Computed values

Compound; Symmetry; Case; Theory; Remark; Result
(100)-oriented AsFSrZn surface; No. 129; d_slab = 8.1 Å; GLLB-SC; -; calculated minimum vertical band gap 2.016 eV
Al4Nb11Re; No. 9; distant dopant pair; DFT-HSE06; -; average DOS within approximately ±0.4 eV of the Fermi level 0.869 states/eV per atom
SrZnO2; Pna21; -; DFT-PBEsol; -; E_f -2.08 eV atom⁻¹
(110)-oriented BaCa3Ge2 surface; No. 26; d_slab = 8.6 Å; TM; -; ionization energy 2.47 eV
(110)-oriented HfTe4Ti surface; No. 74; d_slab = 11.0 Å; DFT-PBEsol; -; average DOS within approximately ±0.2 eV of the Fermi level 0.268 states/eV per atom
Se2Te4Zr3; No. 164; v_{Se}⁰ defect, 36 atoms per supercell; rVV10; -; average DOS within approximately ±0.4 eV of the Fermi level 0.443 states/eV per atom
NbTe2; -; In_{Nb} defect in a sheet, 1-in-12 replacement; DFT-r2SCAN; -; workfunction 5.18 eV
TiReMoS3Se3; Cm; -; r2SCAN+D3(BJ); -; atomic volume 19.3 Å³/atom
Mg2O7V2; No. 12; -; r2SCAN+D3(BJ); doubtful; average electron effective mass 2.33 m0
AgNiSc2; No. 123; -; r2SCAN+rVV10; -; "average DOS within approximately ±0.2 eV of the Fermi level 0.680 states/eV per atom; average Fermi velocity 5.252 10⁵ m/s"
theta-NTa; -; Ni_{Ta} defect, 1-in-18 replacement; PBEsol+DMFT; -; "highest long-lived on-site d-electron moment in the paramagnetic (PM) phase 0.028 μ_B; maximum instantaneous local moment of a d shell 0.668 μ_B"
Ta2AlC MAX phase; P63/mmc; Pb substituting for Al, 1 in 8; optB88-vdW; -; average DOS within approximately ±0.4 eV of the Fermi level 0.350 states/eV per atom